Simulation summary

monoclinic Br₄F₂Rb₂Ta (space group C2/m, No. 12) was studied in PET-MAD-S 1.6 (machine-learned potential), where its arithmetic mean of the Voigt and Reuss shear moduli equals 6.58 GPa, its VRH Young's modulus equals 16.40 GPa, its Hill-averaged Poisson ratio equals 0.247, its polycrystalline longitudinal elastic wave velocity vl equals 2.128 km s⁻¹, its polycrystalline shear wave velocity equals 1.234 km s⁻¹ and its Debye temperature from elastic wave velocities equals 130.8 K.
tetragonal Al₃Ti₂ (space group P4/m, No. 83) was studied in EAM (force field), where its arithmetic mean of the Voigt and Reuss shear moduli equals 63.00 GPa, its VRH Young's modulus equals 163.4 GPa, its elastic constant C11 equals 205.0 GPa, its elastic constant C12 equals 92.04 GPa, its elastic constant C13 equals 105.6 GPa and its elastic constant C33 equals 188.2 GPa.
trigonal GaInNi₄Zr₂ (space group P3̄m1, No. 164) was studied in MACE-MPA-0 (machine-learned potential), where its arithmetic mean of the Voigt and Reuss shear moduli equals 62.74 GPa, its VRH Young's modulus equals 164.8 GPa, its elastic constant C11 equals 233.6 GPa, its elastic constant C12 equals 113.1 GPa, its elastic constant C13 equals 97.37 GPa and its elastic constant C33 equals 240.3 GPa.
Within PET-MAD-S 1.6+D3(BJ) (machine-learned potential), trigonal BiSb₅Se₉ (space group P31m, No. 157) is found to have an arithmetic mean of the Voigt and Reuss shear moduli of 15.90 GPa, a VRH Young's modulus of 41.31 GPa, a highest zone-center phonon frequency of the computed cell of 207.8 cm^-1, an energy relative to the composition-weighted average of Bi₂Se₃ and Sb₂Se₃ in their P3̄m1 forms of -1.556 meV/atom and a Hill-averaged Poisson ratio of 0.299.
Within PET-MAD-S 1.6 (machine-learned potential), VW7Mo4Pd4 (space group I4mm) is found to have an arithmetic mean of the Voigt and Reuss shear moduli of 78.66 GPa, a VRH Young's modulus of 211.2 GPa, a highest zone-center phonon frequency of the computed cell of 245.8 cm^-1, an energy relative to the composition-weighted average of V₂MoPd and W₂MoPd in their P4/nmm forms of 3.684 meV/atom, a Hill-averaged Poisson ratio of 0.342 and a polycrystalline longitudinal elastic wave velocity vl of 4.772 km s⁻¹.
monoclinic S₃Sc₈Se₃ (space group C2/m, No. 12) was studied in MACE-MPA-0 (machine-learned potential), where its arithmetic mean of the Voigt and Reuss shear moduli equals 39.31 GPa, its VRH Young's modulus equals 100.0 GPa, its highest zone-center phonon frequency of the computed cell equals 337.2 cm^-1, its energy relative to the composition-weighted average of Sc₄S₃ and Sc₄Se₃ in their Cmmm forms equals 17.35 meV/atom, its Hill-averaged Poisson ratio equals 0.272 and its polycrystalline longitudinal elastic wave velocity vl equals 5.625 km s⁻¹.
Within DFT (PBEsol), monoclinic K₂RbSb₃Sn (space group Cm, No. 8) is found to have an arithmetic mean of the Voigt and Reuss shear moduli of 9.98 GPa, a VRH Young's modulus of 25.40 GPa, a Hill-averaged Poisson ratio of 0.273, a polycrystalline longitudinal elastic wave velocity vl of 2.818 km s⁻¹, a polycrystalline shear wave velocity of 1.575 km s⁻¹ and a Debye temperature from elastic wave velocities of 155.0 K.
Within SevenNet-0 (machine-learned potential), Fe2CuAl2Ga (space group I4/mmm) is found to have an arithmetic mean of the Voigt and Reuss shear moduli of 33.31 GPa, a VRH Young's modulus of 92.31 GPa, a highest zone-center phonon frequency of the computed cell of 315.6 cm^-1, a Hill-averaged Poisson ratio of 0.385, a polycrystalline longitudinal elastic wave velocity vl of 5.150 km s⁻¹ and a polycrystalline shear wave velocity of 2.224 km s⁻¹.
Within DFT-LDA, trigonal BiCsGaH (space group P3m1, No. 156) is found to have an arithmetic mean of the Voigt and Reuss shear moduli of 15.82 GPa, a VRH Young's modulus of 39.95 GPa, an elastic constant C11 of 64.03 GPa, an elastic constant C12 of 20.56 GPa, an elastic constant C13 of 15.87 GPa and an elastic constant C33 of 33.56 GPa.
Within PET-OMAD-S (machine-learned potential), MgPt8 (space group I4/mmm) is found to have an arithmetic mean of the Voigt and Reuss shear moduli of 79.18 GPa, a VRH Young's modulus of 214.1 GPa, an elastic constant C11 of 363.5 GPa, an elastic constant C12 of 158.7 GPa, an elastic constant C13 of 204.2 GPa and an elastic constant C33 of 308.8 GPa.
monoclinic CFSr (space group C2/m, No. 12) was studied in DFT-LDA, where its arithmetic mean of the Voigt and Reuss shear moduli equals 24.29 GPa, its VRH Young's modulus equals 64.92 GPa, its Hill-averaged Poisson ratio equals 0.336, its polycrystalline longitudinal elastic wave velocity vl equals 4.998 km s⁻¹ and its polycrystalline shear wave velocity equals 2.482 km s⁻¹.
Within EAM (force field), orthorhombic CoCu₂Ti (space group Fmmm, No. 69) (remark: doubtful: it relaxed to a cell whose proportions differ from the given one's by over 8%) is found to have an arithmetic mean of the Voigt and Reuss shear moduli of 25.56 GPa, a VRH Young's modulus of 71.09 GPa, an elastic constant C11 of 122.9 GPa, an elastic constant C12 of 118.8 GPa, an elastic constant C13 of 93.75 GPa and an elastic constant C33 of 121.6 GPa.
triclinic NiPd₈Pt₃ (space group P1, No. 1) was studied in EAM (force field), where its arithmetic mean of the Voigt and Reuss shear moduli equals 57.12 GPa, its VRH Young's modulus equals 157.0 GPa, its highest zone-center phonon frequency of the computed cell equals 218.2 cm^-1, its Hill-averaged Poisson ratio equals 0.374, its polycrystalline longitudinal elastic wave velocity vl equals 4.459 km s⁻¹ and its polycrystalline shear wave velocity equals 1.999 km s⁻¹.
Within MACE-MPA-0 (machine-learned potential), tetragonal Au₂IrZn₅ (space group I4/mmm, No. 139) is found to have an arithmetic mean of the Voigt and Reuss shear moduli of 37.00 GPa, a VRH Young's modulus of 101.3 GPa, an elastic constant C11 of 177.1 GPa, an elastic constant C12 of 101.7 GPa, an elastic constant C13 of 117.0 GPa and an elastic constant C33 of 143.3 GPa.
tetragonal In₅ScTi₄ (space group P4/mmm, No. 123) was studied in DFT (PBEsol), where its arithmetic mean of the Voigt and Reuss shear moduli equals 58.64 GPa, its VRH Young's modulus equals 147.6 GPa, its elastic constant C11 equals 175.4 GPa, its elastic constant C12 equals 54.90 GPa, its elastic constant C13 equals 76.25 GPa and its elastic constant C33 equals 149.1 GPa.
tetragonal MgPb₄SSe₄ (space group I4, No. 79) was studied in PET-MAD-S 1.6 (machine-learned potential), where its arithmetic mean of the Voigt and Reuss shear moduli equals 23.34 GPa, its VRH Young's modulus equals 60.08 GPa, its elastic constant C11 equals 100.6 GPa, its elastic constant C12 equals 30.82 GPa, its elastic constant C13 equals 16.47 GPa and its elastic constant C33 equals 96.10 GPa.
Within MACE-MPA-0+D3(BJ) (machine-learned potential), Cd3Hg2S2Se3 (space group R3m) is found to have an arithmetic mean of the Voigt and Reuss shear moduli of 10.89 GPa, a VRH Young's modulus of 30.39 GPa, an elastic constant C11 of 68.04 GPa, an elastic constant C12 of 40.58 GPa, an elastic constant C13 of 36.71 GPa and an elastic constant C33 of 73.07 GPa.
Within PET-OMAD-S (machine-learned potential), orthorhombic Ca₂Ir₃Nb₄Pt (space group Amm2, No. 38) is found to have an arithmetic mean of the Voigt and Reuss shear moduli of 48.28 GPa, a VRH Young's modulus of 130.5 GPa, a highest zone-center phonon frequency of the computed cell of 277.7 cm^-1, a Hill-averaged Poisson ratio of 0.352, a polycrystalline longitudinal elastic wave velocity vl of 4.603 km s⁻¹ and a polycrystalline shear wave velocity of 2.200 km s⁻¹.
CdTiTeO6 (space group P312) was studied in MACE-MPA-0+D3(BJ) (machine-learned potential), where its arithmetic mean of the Voigt and Reuss shear moduli equals 55.84 GPa, its VRH Young's modulus equals 146.4 GPa, its elastic constant C11 equals 258.6 GPa, its elastic constant C12 equals 125.5 GPa, its elastic constant C13 equals 75.54 GPa and its elastic constant C33 equals 152.4 GPa.
Within DFT (PBEsol), tetragonal Ga₄InSb₅ (space group I4̄, No. 82) is found to have an arithmetic mean of the Voigt and Reuss shear moduli of 28.15 GPa, a VRH Young's modulus of 70.93 GPa, an elastic constant C11 of 81.23 GPa, an elastic constant C12 of 30.20 GPa, an elastic constant C13 of 36.08 GPa and an elastic constant C33 of 75.86 GPa.
rhombohedral Ag₂Cl₆MnPb (space group R3̄, No. 148) was studied in PET-OMat-S (machine-learned potential), where its arithmetic mean of the Voigt and Reuss shear moduli equals 5.39 GPa, its VRH Young's modulus equals 15.28 GPa, its elastic constant C11 equals 47.14 GPa, its elastic constant C12 equals 28.20 GPa, its elastic constant C13 equals 24.72 GPa and its elastic constant C33 equals 33.49 GPa.
Within EAM (force field), trigonal CoNi₄Pd (space group P3m1, No. 156) is found to have an arithmetic mean of the Voigt and Reuss shear moduli of 64.72 GPa, a VRH Young's modulus of 171.8 GPa, an elastic constant C11 of 277.3 GPa, an elastic constant C12 of 123.7 GPa, an elastic constant C13 of 101.2 GPa and an elastic constant C33 of 288.7 GPa.
Within PET-OMat-S (machine-learned potential), orthorhombic Co₃Ga₄Ir (space group Pmmm, No. 47) is found to have an arithmetic mean of the Voigt and Reuss shear moduli of 57.27 GPa, a VRH Young's modulus of 155.3 GPa, a highest zone-center phonon frequency of the computed cell of 265.5 cm^-1, a Hill-averaged Poisson ratio of 0.355, a polycrystalline longitudinal elastic wave velocity vl of 4.903 km s⁻¹ and a polycrystalline shear wave velocity of 2.321 km s⁻¹.
tetragonal Co₄Ge₂LaSc₃Si₂ (space group I4mm, No. 107) was studied in MACE-MPA-0 (machine-learned potential) (remark: doubtful: it relaxed to a cell whose proportions differ from the given one's by over 8%), where its arithmetic mean of the Voigt and Reuss shear moduli equals 43.64 GPa, its VRH Young's modulus equals 110.9 GPa, its highest zone-center phonon frequency of the computed cell equals 356.1 cm^-1, its energy relative to the composition-weighted average of La₂Co₂GeSi and Sc₂Co₂GeSi in their P4mm forms equals 33.67 meV/atom, its Hill-averaged Poisson ratio equals 0.271 and its polycrystalline longitudinal elastic wave velocity vl equals 4.904 km s⁻¹.
tetragonal Pd₈Pt₄Ti₃Zr (space group I4/mmm, No. 139) was studied in PET-OMAD-S (machine-learned potential), where its arithmetic mean of the Voigt and Reuss shear moduli equals 97.99 GPa, its VRH Young's modulus equals 252.8 GPa, its highest zone-center phonon frequency of the computed cell equals 211.9 cm^-1, its energy relative to the composition-weighted average of ZrPtPd₂ and TiPtPd₂ in their P4/mmm forms equals 4.278 meV/atom, its Hill-averaged Poisson ratio equals 0.290 and its polycrystalline longitudinal elastic wave velocity vl equals 5.042 km s⁻¹.
Within DFT-LDA, chalcopyrite copper indium sulfide is found to have an arithmetic mean of the Voigt and Reuss shear moduli of 28.52 GPa, a VRH Young's modulus of 76.68 GPa, an elastic constant C11 of 104.9 GPa, an elastic constant C12 of 70.21 GPa, an elastic constant C13 of 71.19 GPa and an elastic constant C33 of 104.8 GPa.
Within DFT (PBEsol), Ba6ScPbO2 (space group Fm-3m) is found to have an arithmetic mean of the Voigt and Reuss shear moduli of 19.23 GPa, a VRH Young's modulus of 48.53 GPa, an energy relative to the composition-weighted average of Ba₃ScO and Ba₃PbO in their Pm3̄m forms of 39.80 meV/atom, a Hill-averaged Poisson ratio of 0.262, a polycrystalline longitudinal elastic wave velocity vl of 3.229 km s⁻¹ and a polycrystalline shear wave velocity of 1.835 km s⁻¹.
monoclinic Co₂Cu₅ (space group C2/m, No. 12) was studied in PET-OMat-S (machine-learned potential), where its arithmetic mean of the Voigt and Reuss shear moduli equals 59.20 GPa, its VRH Young's modulus equals 157.7 GPa, its Hill-averaged Poisson ratio equals 0.332, its polycrystalline longitudinal elastic wave velocity vl equals 5.120 km s⁻¹, its polycrystalline shear wave velocity equals 2.569 km s⁻¹ and its Debye temperature from elastic wave velocities equals 379.8 K.
orthorhombic Ca₃Ga₃HfIr₃Ti₂ (space group Imm2, No. 44) was studied in PET-OMat-S+D3(BJ) (machine-learned potential), where its arithmetic mean of the Voigt and Reuss shear moduli equals 50.24 GPa, its VRH Young's modulus equals 133.7 GPa, its highest zone-center phonon frequency of the computed cell equals 311.8 cm^-1, its energy relative to the composition-weighted average of CaTiIrGa and CaHfIrGa in their F4̄3m forms equals -1.500 meV/atom, its Hill-averaged Poisson ratio equals 0.330 and its polycrystalline longitudinal elastic wave velocity vl equals 4.488 km s⁻¹.
triclinic Cd₃Hg₂S₄Se₂Zn (space group P1, No. 1) was studied in Stillinger-Weber (force field), where its arithmetic mean of the Voigt and Reuss shear moduli equals 31.61 GPa, its VRH Young's modulus equals 81.27 GPa, its highest zone-center phonon frequency of the computed cell equals 411.1 cm^-1, its energy relative to the composition-weighted average of Cd₃Hg₃S₄Se₂ and Zn₃Cd₃S₄Se₂ in their P1 forms equals -0.246 meV/atom, its Hill-averaged Poisson ratio equals 0.285 and its polycrystalline longitudinal elastic wave velocity vl equals 4.177 km s⁻¹.
Mg2Hg2ZnCd3S8 (space group Pm) was studied in MACE-MPA-0 (machine-learned potential), where its arithmetic mean of the Voigt and Reuss shear moduli equals 16.18 GPa, its VRH Young's modulus equals 44.00 GPa, its highest zone-center phonon frequency of the computed cell equals 327.7 cm^-1, its energy relative to the composition-weighted average of MgHgZn₂S₄ and MgHgCd₂S₄ in their R3m forms equals 1.543 meV/atom, its Hill-averaged Poisson ratio equals 0.359 and its polycrystalline longitudinal elastic wave velocity vl equals 3.993 km s⁻¹.
rhombohedral Ag₂Cu₄Ni (space group R3m, No. 160) was studied in MACE-MPA-0 (machine-learned potential), where its arithmetic mean of the Voigt and Reuss shear moduli equals 39.55 GPa, its VRH Young's modulus equals 106.8 GPa, its elastic constant C11 equals 195.6 GPa, its elastic constant C12 equals 97.80 GPa, its elastic constant C13 equals 72.48 GPa and its elastic constant C33 equals 189.7 GPa.